Simulation summary

rhombohedral Cd1 F4 Sr1 (space group R3̄m), (112̄0) surface plane, slab thickness = 5.9 Å | DFT (LDA) | electron affinity 3.05 eV
Ta, (111) slab, roughly 13 Å in thickness, outermost Ta sites occupied by Ti | DFT-PBEsol | work function 3.44 eV
rhombohedral Al8 Ca1 Sr1 Zr2 (space group R3m), Ti_Zr defect (next to 12 Al, 1 Ca and 3 Zr), 1-in-8 replacement | DFT-r2SCAN | density of states within about 0.4 eV of the Fermi level 0.447 states/eV per atom
triclinic Al1 As3 In5 N1 P1 Sb1 (space group P1) | DFT-HSE06 (remark: doubtful: the step to a band edge, which was taken from another method's bands, may not hold here) | calculated band gap 0.00 eV
CsPbCl3 (space group Pnma) | MS2 | calculated band gap 3.51 eV
orthorhombic Al1 Ga1 N3 Sc1 (space group Imm2), (010) surface plane, slab thickness = 8.8 Å | optB88-vdW | electron affinity 2.72 eV
HgZnSeTe (space group R3m), (11-20) surface, 8.6 Å film | DFT-r2SCAN | mean distance to the nearest neighbour 2.513 Å | distance between the film's outermost nuclei 7.045 Å | shortest distance between two atoms 2.388 Å
anti-CdCl2-type Cs₂O, ε_biaxial = +2%, strain plane (0001) | DFT-r2SCAN | calculated widest gap near the Fermi level 1.212 eV | calculated gap between filled and empty levels 1.212 eV [measured: unstrained Cs2O (R-3m): band gap = 2.0 eV (approximate)]
zinc-blende SiGe, (110) surface plane, hydrogen-terminated film, 5.9 Å thick | HSEsol | ionization potential 5.15 eV
monoclinic Mo1 Re1 S2 Se2 (space group Cm), two-dimensional (2D) nanosheet, number of layers: 1 | rev-vdW-DF2 (remark: doubtful) | work function 4.86 eV
HfW (space group Cmmm), (100) surface, 8.3 Å film | DFT-PBE | density of states within about 0.2 eV of the Fermi level 1.229 states/eV per atom
trigonal As2 Ga1 In1 (space group P3m1), (112̄0) surface plane, slab thickness = 8.4 Å | DFT-r2SCAN | electron affinity 3.94 eV